CaCdSi2O6 in P-1 / r²SCAN shifted to the HSE06 gap / onset of direct absorption at 1 per μm: 5.98 eV / calculated onset above band gap: 0.66 eV / onset of direct absorption at 10 per μm: 6.86 eV / direct absorption at 589 nm: 0.00 per μm / efficiency of an ideal solar cell 0.5 μm thick by direct absorption: 0.0 %
CsKCN2 in Cm / r²SCAN shifted to the HSE06 gap / onset of direct absorption at 1 per μm: 4.62 eV / calculated onset above band gap: 0.65 eV / onset of direct absorption at 10 per μm: 5.10 eV / direct absorption at 589 nm: 0.00 per μm / efficiency of an ideal solar cell 0.5 μm thick by direct absorption: 0.0 %
Li2MnUCl8 in P2/m / r²SCAN+U+rVV10 shifted to the HSE06 gap / onset of direct absorption at 1 per μm: 3.16 eV / calculated onset above band gap: 0.05 eV / onset of direct absorption at 10 per μm: 5.31 eV / direct absorption at 589 nm: 0.00 per μm / efficiency of an ideal solar cell 0.5 μm thick by direct absorption: 0.6 %
Li2Pd(OH)6·2H2O in P21/c / r²SCAN+rVV10 shifted to the HSE06 gap / onset of direct absorption at 1 per μm: 4.24 eV / calculated onset above band gap: 0.13 eV / onset of direct absorption at 10 per μm: 4.76 eV / direct absorption at 589 nm: 0.00 per μm / efficiency of an ideal solar cell 0.5 μm thick by direct absorption: 0.0 %
(H3O)Fe(AsF6)2F in Pnma / r²SCAN+U+rVV10 shifted to the HSE06 gap / onset of direct absorption at 1 per μm: 5.67 eV / calculated onset above band gap: 2.37 eV / onset of direct absorption at 10 per μm: 7.63 eV / direct absorption at 589 nm: 0.00 per μm / efficiency of an ideal solar cell 0.5 μm thick by direct absorption: 0.1 %
BaSeF6 in R-3m / r²SCAN shifted to the HSE06 gap / onset of direct absorption at 1 per μm: 5.56 eV / calculated onset above band gap: 0.11 eV / onset of direct absorption at 10 per μm: 5.57 eV / direct absorption at 589 nm: 0.00 per μm / efficiency of an ideal solar cell 0.5 μm thick by direct absorption: 0.0 %
RaSr5O6 in C2/m / r²SCAN shifted to the HSE06 gap / onset of direct absorption at 1 per μm: 4.45 eV / calculated onset above band gap: 0.15 eV / onset of direct absorption at 10 per μm: 5.22 eV / direct absorption at 589 nm: 0.00 per μm / efficiency of an ideal solar cell 0.5 μm thick by direct absorption: 0.0 %
AgNO2 in Imm2 / r²SCAN+rVV10 shifted to the HSE06 gap / onset of direct absorption at 1 per μm: 3.15 eV / calculated onset above band gap: 0.48 eV / onset of direct absorption at 10 per μm: 3.30 eV / direct absorption at 589 nm: 0.00 per μm / efficiency of an ideal solar cell 0.5 μm thick by direct absorption: 2.6 %
melilite-type Gd2Be2GeO7 / r²SCAN shifted to the HSE06 gap / onset of direct absorption at 1 per μm: 6.41 eV / calculated onset above band gap: 0.09 eV / onset of direct absorption at 10 per μm: 6.54 eV / direct absorption at 589 nm: 0.00 per μm / efficiency of an ideal solar cell 0.5 μm thick by direct absorption: 0.0 %
TlSr2Nb3O10 in P4/mmm / r²SCAN shifted to the HSE06 gap / onset of direct absorption at 1 per μm: 4.01 eV / calculated onset above band gap: 1.23 eV / onset of direct absorption at 10 per μm: 5.03 eV / direct absorption at 589 nm: 0.00 per μm / efficiency of an ideal solar cell 0.5 μm thick by direct absorption: 0.0 %
CsCaHF2 in P4/mmm / r²SCAN shifted to the HSE06 gap / onset of direct absorption at 1 per μm: 5.79 eV / calculated onset above band gap: 0.19 eV / onset of direct absorption at 10 per μm: 6.10 eV / direct absorption at 589 nm: 0.00 per μm / efficiency of an ideal solar cell 0.5 μm thick by direct absorption: 0.0 %
Li4PtHfO6 in C2 / r²SCAN shifted to the HSE06 gap / onset of direct absorption at 1 per μm: 4.32 eV / calculated onset above band gap: 0.25 eV / onset of direct absorption at 10 per μm: 4.47 eV / direct absorption at 589 nm: 0.00 per μm / efficiency of an ideal solar cell 0.5 μm thick by direct absorption: 0.0 %
SrCuNi2F8 in Cmmm / r²SCAN+U shifted to the HSE06 gap / onset of direct absorption at 1 per μm: 5.94 eV / calculated onset above band gap: 1.41 eV / onset of direct absorption at 10 per μm: 6.25 eV / direct absorption at 589 nm: 0.00 per μm / efficiency of an ideal solar cell 0.5 μm thick by direct absorption: 0.0 %
BaTiF5 in C2/c / r²SCAN+U shifted to the HSE06 gap / onset of direct absorption at 1 per μm: 5.39 eV / calculated onset above band gap: 1.82 eV / onset of direct absorption at 10 per μm: 8.21 eV / direct absorption at 589 nm: 0.00 per μm / efficiency of an ideal solar cell 0.5 μm thick by direct absorption: 0.0 %
C8H4N2 in P21/c / r²SCAN+rVV10 shifted to the HSE06 gap / onset of direct absorption at 1 per μm: 4.11 eV / calculated onset above band gap: 0.00 eV / onset of direct absorption at 10 per μm: 4.27 eV / direct absorption at 589 nm: 0.00 per μm / efficiency of an ideal solar cell 0.5 μm thick by direct absorption: 0.0 %
C22H16O2 in Pc / r²SCAN+rVV10 shifted to the HSE06 gap / onset of direct absorption at 1 per μm: 3.11 eV / calculated onset above band gap: 0.14 eV / onset of direct absorption at 10 per μm: 3.36 eV / direct absorption at 589 nm: 0.00 per μm / efficiency of an ideal solar cell 0.5 μm thick by direct absorption: 3.3 %
RbBaMnO4 in Pnma / r²SCAN+U shifted to the HSE06 gap / onset of direct absorption at 1 per μm: 3.58 eV / calculated onset above band gap: 0.08 eV / onset of direct absorption at 10 per μm: 3.82 eV / direct absorption at 589 nm: 0.00 per μm / efficiency of an ideal solar cell 0.5 μm thick by direct absorption: 1.0 %
Fr5HCl4 in Immm / r²SCAN+rVV10 shifted to the HSE06 gap / onset of direct absorption at 1 per μm: 4.20 eV / calculated onset above band gap: 0.55 eV / onset of direct absorption at 10 per μm: 4.55 eV / direct absorption at 589 nm: 0.00 per μm / efficiency of an ideal solar cell 0.5 μm thick by direct absorption: 0.0 %
CaBi2O(PO4)2 in Pnma / r²SCAN shifted to the HSE06 gap with spin–orbit coupling / onset of direct absorption at 1 per μm: 3.45 eV / calculated onset above band gap: 0.07 eV / onset of direct absorption at 10 per μm: 3.96 eV / direct absorption at 589 nm: 0.00 per μm / efficiency of an ideal solar cell 0.5 μm thick by direct absorption: 1.0 %
BaTm6Ge7O24 in P21/m / r²SCAN shifted to the HSE06 gap (remark: 4f levels left out) / onset of direct absorption at 1 per μm: 5.74 eV / calculated onset above band gap: 0.13 eV / onset of direct absorption at 10 per μm: 6.73 eV / direct absorption at 589 nm: 0.00 per μm / efficiency of an ideal solar cell 0.5 μm thick by direct absorption: 0.0 %
C10H15NO3 in P21 / r²SCAN+rVV10 shifted to the HSE06 gap / onset of direct absorption at 1 per μm: 6.18 eV / calculated onset above band gap: 0.00 eV / onset of direct absorption at 10 per μm: 6.24 eV / direct absorption at 589 nm: 0.00 per μm / efficiency of an ideal solar cell 0.5 μm thick by direct absorption: 0.0 %
C2H10Ga2Ge4N2O12 in P-1 / r²SCAN+rVV10 shifted to the HSE06 gap / onset of direct absorption at 1 per μm: 5.79 eV / calculated onset above band gap: 0.12 eV / onset of direct absorption at 10 per μm: 6.31 eV / direct absorption at 589 nm: 0.00 per μm / efficiency of an ideal solar cell 0.5 μm thick by direct absorption: 0.0 %
Ba2NiMnClF7 in P21/m / r²SCAN+U shifted to the HSE06 gap / onset of direct absorption at 1 per μm: 4.86 eV / calculated onset above band gap: 0.14 eV / onset of direct absorption at 10 per μm: 5.22 eV / direct absorption at 589 nm: 0.00 per μm / efficiency of an ideal solar cell 0.5 μm thick by direct absorption: 0.0 %
Gd2MgGeO6 in R-3 / r²SCAN shifted to the HSE06 gap / onset of direct absorption at 1 per μm: 6.68 eV / calculated onset above band gap: 0.03 eV / onset of direct absorption at 10 per μm: 6.76 eV / direct absorption at 589 nm: 0.00 per μm / efficiency of an ideal solar cell 0.5 μm thick by direct absorption: 0.0 %